Simulation summary

| compound | symmetry | system | method | remark | result |
|---|---|---|---|---|---|
| InFeRuNb | F4̄3m | +1.5% biaxial strain in the (001) plane | MACE-MPA-0 (machine-learned potential) | - | strain energy per atom 6.090 meV per atom; half-trace of the in-plane stress tensor (compression negative) 4.085 GPa |
| Pd | - | +0.75% biaxial strain in the (111) plane | PET-MAD-S 1.6 (machine-learned potential) | - | strain energy per atom 1.210 meV per atom; half-trace of the in-plane stress tensor (compression negative) 1.718 GPa |
| tetragonal Ru₂Sr₃O₇ | - | +2% biaxial strain in the (110) plane | MACE-MPA-0 (machine-learned potential) | - | strain energy per atom 6.807 meV per atom; half-trace of the in-plane stress tensor (compression negative) 3.961 GPa |
| NbCuO₃ | C2/m | +1.5% uniaxial strain along [001], other dimensions held | PBEsol | - | strain energy per atom 1.152 meV per atom; uniaxial stress σ (positive in tension) 2.688 GPa |
| Bi₄Cu₃La₃ | I4̄3d | +2% uniaxial strain along [110] | PET-OMAD-S (machine-learned potential) | - | strain energy per atom 2.491 meV per atom; uniaxial stress σ (positive in tension) 1.608 GPa |
| MoW₅Ta | Fmm2 | -3% biaxial strain in the (001) plane | r²SCAN | doubtful | strain energy per atom 50.33 meV per atom |
| YScCu2O4 | P-3m1 | -3.6% biaxial strain in the (0001) plane, other dimensions held | SevenNet-l3i5 (machine-learned potential) | - | strain energy per atom 26.95 meV per atom; half-trace of the in-plane stress tensor (compression negative) -9.002 GPa |
| RhC6N6H3 | P-31m | +2.4% biaxial strain in the (0001) plane | PET-OMat-S (machine-learned potential) | - | strain energy per atom 0.988 meV per atom; half-trace of the in-plane stress tensor (compression negative) 0.470 GPa |
| Ga6AlAsSb6 | R3m | +1% biaxial strain in the (0001) plane | PET-OMAD-S (machine-learned potential) | - | strain energy per atom 1.905 meV per atom; half-trace of the in-plane stress tensor (compression negative) 1.065 GPa |
| corundum-type Ta₂Mg₄O₉ | - | +3% biaxial strain in the (11-20) plane, other dimensions held | SevenNet-0 (machine-learned potential) | - | strain energy per atom 19.92 meV per atom; half-trace of the in-plane stress tensor (compression negative) 8.928 GPa |
| TaTi₅Sb₂ | P4̄m2 | -2% uniaxial strain along [001] | PBEsol | - | strain energy per atom 4.169 meV per atom; uniaxial stress σ (positive in tension) -3.992 GPa |
| Pt₃Pd₅V₄ | C2 | +3% biaxial strain in the (001) plane | r²SCAN | doubtful | strain energy per atom 18.65 meV per atom |